First-principles data

compound, symmetry, case, functional, result
(11-20)-oriented W₂NiCoP₄ surface, P-3m1, 8.2 Å thick, DFT-r2SCAN, electronic density of states near the Fermi level (within about 0.2 eV) 0.532 states/eV per atom
(100)-oriented Pd₃Ti surface, I4/mmm, 5.8 Å thick, r²SCAN+rVV10, electronic density of states near the Fermi level (within about 0.2 eV) 0.831 states/eV per atom
(10-10)-oriented AlGa₂Rh₄Y surface, R-3m, 5.0 Å thick, DFT-PBEsol, electronic density of states near the Fermi level (within about 0.2 eV) 0.583 states/eV per atom
VCu2, I4/mmm, -, DFT-r2SCAN, electronic density of states near the Fermi level (within about 0.2 eV) 0.803 states/eV per atom; average electron speed at the Fermi level 4.159 10⁵ m/s